First-principles data

r2SCAN predicts that CaTa<sub>2</sub>O<sub>6</sub> in Pmc2<sub>1</sub> has a density of 7.11 g cm⁻³, an energy relative to competing phases of 28 meV/atom and a cohesive energy E<sub>c</sub> of 7.16 eV atom⁻¹.
G0W0 with the Bethe-Salpeter equation (from r2SCAN) predicts that Li4VO4F in P21 has a calculated G0W0+BSE optical gap of 4.25 eV, a lowest direct excitonic transition energy from G₀W₀ and the Bethe–Salpeter equation of 4.26 eV and a calculated excitonic binding energy entering the optical bandgap of 3.01 eV.
r2SCAN gives LiHgO in I4/mmm a V/N of 17.0 A^3/atom.
PET-MAD corrected by r2SCAN, by classical dynamics at 300 K gives GaNbO4 in C2/m a linear thermal expansion coefficient at room temperature from molecular dynamics with a DFT-corrected potential of 6.2 ppm/°C.
r2SCAN gives Cu<sub>2</sub>SiSe<sub>3</sub> in Imm2 a net magnetization of 0.00 μ_B/atom.
r2SCAN predicts that Li<sub>2</sub>SrSiS<sub>4</sub> in I-42m has a formation energy per atom of -1.58 eV atom⁻¹.
r2SCAN gives U<sub>5</sub>CAs<sub>2</sub>S<sub>2</sub> in C2/m a density of 10.64 g cm⁻³, an energy relative to competing phases of 64 meV/atom, a cohesive energy E<sub>c</sub> of 5.84 eV atom⁻¹ and an electronic density of states at the Fermi level N(E<sub>F</sub>) of 0.60 per eV per atom.
r2SCAN gives LaLu2Pt2 in P3m1 an energy relative to competing phases of 86 meV/atom and an electronic density of states at the Fermi level N(E<sub>F</sub>) of 0.40 per eV per atom.